First-principles data

compound; space group; system; functional; result
orthorhombic PtSi; Pnma; (001) facet, 8.9 Å film; RPBE; DOS within ~0.2 eV of E_F 0.428 states/eV per atom
Bi2In2Ni3; C2/m; (001) facet, 10.5 Å film; PBE; DOS within ~0.2 eV of E_F 0.519 states/eV per atom
TaW2; Fmmm; -; optB86b-vdW; "DOS within ~0.2 eV of E_F 0.453 states/eV per atom; mean carrier speed at the Fermi energy 7.525 10⁵ m/s"
Ag2Li2Sc; C2/m; (110) facet, 10.4 Å film; PBE; DOS within ~0.2 eV of E_F 0.566 states/eV per atom
InSb; Pmmn; (010) facet, 9.1 Å film; WC; DOS within ~0.2 eV of E_F 0.714 states/eV per atom
AlTe4V; P2/m; 2D slab, 1 layer; PBE+D3(BJ); "DOS within ~0.2 eV of E_F 0.596 states/eV per atom; spin polarisation in the vicinity of the Fermi level 50.63 %"
MoN3W2; Cm; -; PBEsol; DOS within ~0.2 eV of E_F 0.522 states/eV per atom
InLi3; Fm-3m; -; WC; "DOS within ~0.2 eV of E_F 0.406 states/eV per atom; mean carrier speed at the Fermi energy 8.321 10⁵ m/s"
FeNi; R-3m; (10-10) facet, 5.7 Å film; PBEsol; "DOS within ~0.2 eV of E_F 1.113 states/eV per atom; spin polarisation in the vicinity of the Fermi level -72.46 %; maximum atom-resolved spin moment 2.856 Bohr magnetons"
CSiTi2; Imm2; (100) facet, 4.4 Å film; LDA; DOS within ~0.2 eV of E_F 0.924 states/eV per atom
CoCu; C2/m; (100) facet, 12.1 Å film; r2SCAN; "DOS within ~0.2 eV of E_F 0.604 states/eV per atom; spin polarisation in the vicinity of the Fermi level -48.75 %; maximum atom-resolved spin moment 1.891 Bohr magnetons"
rock salt NTi; Fm-3m; (001) facet, 12.7 Å film; PBEsol; DOS within ~0.2 eV of E_F 0.367 states/eV per atom
AgAl2Cu; R3m; (11-20) facet, 4.3 Å film; PBE; DOS within ~0.2 eV of E_F 0.402 states/eV per atom
C11b PdZr2; -; (100) facet, 8.3 Å film; LDA; DOS within ~0.2 eV of E_F 1.081 states/eV per atom
Fe3Co; -; (010) film, about 8 Å thick ({110} on the underlying cubic axes), with Pd for the outermost Co; rVV10; "DOS within ~0.2 eV of E_F 1.005 states/eV per atom; spin polarisation in the vicinity of the Fermi level -36.74 %; maximum atom-resolved spin moment 2.720 Bohr magnetons"
CoTa2; I4/mcm; (101) facet, 5.8 Å film; r2SCAN; DOS within ~0.2 eV of E_F 1.209 states/eV per atom